DFT results

Calculations on cubic Sc₃SbTe₃ [Pm3̄m] with r²SCAN yield an energy of formation of -1.24 eV per atom.
Calculations on orthorhombic RbPb₂F₅ [Immm] with HSE yield a calculated band gap of 5.14 eV.
With r²SCAN, we obtain for Ba8Sb4H2O [I4/mmm] a volume of 34.4 Å³ per atom.
Calculations on cubic Sc₄Pt₇Ga₆ [Im3̄m] with r²SCAN yield an energy given off on taking up N2 of 4.11 eV per molecule and a mass that the first step takes up as N2 of 2.1 %.